Computed values

When a neutral In-on-Zn antisite in CaZnIn (P31m) (27-atom cell, from the pure elements) is calculated with PET-OMAD-S (machine-learned potential), the formation enthalpy is -0.41 eV. When a Lu atom occupying a Sc lattice site in Rh$_{4}$Sc (C2/m, monoclinic) (1 in every 6 substituted) is calculated with AM05 (remark: doubtful: it includes the strain energy of another functional's geometry), the ΔE$_{sub}$ is 0.41 eV. When Ga3Al5As7Sb (Cm) is calculated with HSE, the calculated largest E$_{g}$ near the Fermi energy is 1.635 eV and the calculated E$_{gap}$ (HOMO-LUMO) is 1.635 eV. We ran HSE on Sn substituting for Sb in CsLi2Sb (Pmmn) (1 in 8) and found that its unit cell dimension a is 4.826 Å, its lattice parameter b is 7.608 Å, its lattice parameter c is 7.000 Å, its mean dopant–neighbour distance over the 6 closest atoms is 2.857 Å and its relative change in volume per atom is 1.037 %. We ran r²SCAN on a neutral Sn-on-Sc antisite in Sc6Sn2O (P-3m1) (27-atom cell, from the pure elements) and found that its formation enthalpy is 0.71 eV. When a (1 1 0)-oriented Zn$_{3}$FeSc$_{4}$ surface (P4/mmm, tetragonal) (4.5 Å thick) is calculated with GGA-PBEsol, the DOS within ~0.2 eV of E$_{F}$ is 1.099 states/eV per atom. When Al$_{2}$AgCuS$_{2}$Te$_{2}$ (P1, triclinic) is calculated with r²SCAN, the calculated band gap E$_{g}$ is 1.77 eV. When a Bi atom occupying a Te lattice site in CdI2-type titanium ditelluride (1 in every 18 substituted) is calculated with BEEF-vdW (remark: doubtful: it includes the strain energy of another functional's geometry), the ΔE$_{sub}$ is 1.23 eV. We ran GGA-PBEsol on neutral Hf on the Al site in AlHf$_{4}$Ge$_{7}$ (C2, monoclinic) (48-site supercell, all Δμ = 0 relative to the elemental phases) and found that its formation enthalpy is 1.38 eV. We ran GGA-PBEsol on Si substituting for Sn (site 2 of 2) in FeSn2 (Fmmm) (1 in 24) and found that its ΔE$_{sub}$ is 0.22 eV. We ran HSE on a neutral Cs vacancy in Cs2NaCrF6 (Fm-3m) (40-atom cell) (remark: doubtful: the run may have ended in a false, metastable or unconverged electronic or spin state) and found that its calculated largest E$_{g}$ near the Fermi energy is 4.958 eV and its calculated E$_{gap}$ (HOMO-LUMO) is 0.000 eV. When a (1 0 0)-oriented PtCs$_{2}$F$_{4}$Cl$_{2}$ surface (I4/mmm, tetragonal) (10.4 Å thick) is calculated with r²SCAN, the electron affinity (EA) is 4.79 eV.